Simulation summary

At the r2SCAN level, AlHfPt$_{2}$ (No. 194) shows an ε″ (interband, 0.5 eV) of 22, an ε″ (interband, 0.75 eV) of 16, an ε″ (interband, 1 eV) of 9.0, an ε″ (interband, 1.25 eV) of 8.4, an ε″ (interband, 1.5 eV) of 17 and an ε″ (interband, 2 eV) of 12. At the r2SCAN level, ScMnAl5 (P4/mmm) shows a magnetization M of 0.0 μB per atom. At the r2SCAN level, Ga$_{2}$RhCa (No. 63) shows an ε″ (interband, 0.5 eV) of 47, an ε″ (interband, 0.75 eV) of 29, an ε″ (interband, 1 eV) of 30, an ε″ (interband, 1.25 eV) of 30, an ε″ (interband, 1.5 eV) of 21 and an ε″ (interband, 2 eV) of 8.6. According to r2SCAN, Al$_{4}$Cu$_{3}$PtCa$_{2}$ (No. 115) has a CIE L* of 87, a CIELAB a* of -1, a b* value of 8 and a C*$_{ab}$ of 9. At the r2SCAN level, BaOHF (No. 31) shows a nearest-neighbour O–H distance of 0.97 Å, a nearest-neighbour H–F distance of 1.89 Å and a nearest-neighbour Ba–F distance of 2.64 Å. At the r2SCAN level, Sc$_{2}$YS$_{4}$ (No. 63) shows a formation enthalpy of -2.3 eV per atom. At the r2SCAN+rVV10 level, U$_{2}$La$_{2}$Se$_{9}$ (No. 51) shows an avg. Im ε$_{inter}$ for λ from 800 to 2500 nm of 11. At the r2SCAN level, ReMg$_{2}$SrN$_{4}$ (No. 31) shows a ΔE to next VB (same spin) of 0.00 eV.